With ωB97M(2)//PBE0-D3(BJ), we obtain for the gas-phase reaction Hf(vinyl)(NMe2)3 → HfH(NMe2)3 + C2H2 (remark: not checked against measurements) an activation enthalpy at 298 K (one step) of 193.4 kJ/mol. Calculations on the ligand transfer F* + SiHCl(CH3)2 → Cl* + SiHF(CH3)2, which hands Cl to a top Hf atom (originally bonded to 5 F and 1 O) on amorphous-phase HfO₂, θ(F) = 6.7 nm⁻² (lateral cell area of 1.19 nm²) with r²SCAN+rVV10 (remark: one patch of a glass that a learned potential made; the surface is metastable, as it has a lower form) yield a zero-point correction to the activation barrier (from the adsorbed state) of 0.00 eV, a zero-point correction to the transition-state energy (relative to the separated reactants) of 0.03 eV, a zero-point correction to the adsorption energy before reaction of 0.03 eV and a zero-point correction to the reaction energy (from the separated reactants to the separated products) of 0.00 eV. With transition-state theory on ωB97M(2)//PBE0-D3(BJ), we obtain for the gas-phase reaction AlH2(SMe) → AlH + MeSH (remark: not checked against measurements; the program warned about an electronic state) a log10 of the high-pressure rate constant in s⁻¹ (200 °C) of -16.9, a log10 of the high-pressure rate constant in s⁻¹ (300 °C) of -11.6 and a log10 of the high-pressure rate constant in s⁻¹ (400 °C) of -7.8. With harmonic transition-state theory on r²SCAN+rVV10//rev-vdW-DF2, we obtain for the reaction Mo(N(CH3)2)(NH2)* + H* → Mo(NH2)* + HN(CH3)2* on Mo/N-terminated β-Mo2N(001) (remark: the same calculation in rev-vdW-DF2 missed its lab check on barriers; the saddle is only one stage's, and another may be higher; DFT didn't follow the whole path) a log10 of the forward rate constant in s⁻¹ (200 °C, per site at unit coverages) of -5.4, a log10 of the forward rate constant in s⁻¹ (300 °C, per site at unit coverages) of -2.1, a log10 of the forward rate constant in s⁻¹ (400 °C, per site at unit coverages) of 0.3 and a log10 of the backward rate constant in s⁻¹ (300 °C, per site at unit coverages) of 8.2.